rev-vdW-DF2 predicts that NO on the COD-covered Ru(0001) surface (1.3 COD nm⁻²) (1.59 nm² cell, cod: 1,5-cyclooctadiene) has a shortest bond from adsorbate N to surface Ru of 2.02 Å and a N-O bond length within the adsorbate of 1.24 Å.